Calculated properties

r²SCAN predicts that an O atom (bonded to 1 In, 1 Ga and 1 Zn; 3.51 Å from the defect) at interstitial H (charge -1; as a hydroxyl; nearest metals Zn at 2.4 Å, Ga at 2.5 Å, Ga at 2.5 Å, In at 2.7 Å and Zn at 3.2 Å) in amorphous InGaZnO₄ (a-InGaZnO₄) (remark: such values missed their lab check; a learned potential made the glass; metals trap two of the electrons, and in HSE06 such forms are almost never as stable as charge +1; includes a lasting rearrangement of the glass) has a ¹⁷O NMR quadrupolar coupling parameter C_Q of 4.39 MHz and a quadrupole asymmetry parameter η of 0.87.